formula & space group & case & functional & remark & result \\
\hline
ZnCl$_2$ & R-3m & - & rev-vdW-DF2 & doubtful & reciprocal of the direction-averaged inverse hole effective mass 1.558 m_0 \\
ScBa$_2$NbO$_6$ & P4/mmm & +4.5% biaxial strain parallel to (001), zero out-of-plane strain & GGA-PBE & - & reciprocal of the direction-averaged inverse hole effective mass 1.725 m_0; elastic strain energy 56.69 meV per atom; average in-plane stress (tensile positive) 12.53 GPa \\